[r²SCAN] Ge at the Mo(110)/TiN(001) coincidence interface, Mo-site substitutional solute 3.2 Å off the interface plane, 1 solute per 0.84 nm², 12:10 surface-cell ratio, 26.2° in-plane rotation, TiN under -1.9% and -4.1% strain (remark: not checked against measurements; an idealized interface, with no sites tried inside the TiN): energy of the segregated solute minus that of the solute on a substitutional site in bulk Mo = -0.47 eV